First-principles data

Cr2V3 in Fmmm; r²SCAN (remark: doubtful); lattice parameter a 4.113 Å; cell parameter along the b axis 4.124 Å; nearest-neighbor distance averaged over all atoms 2.490 Å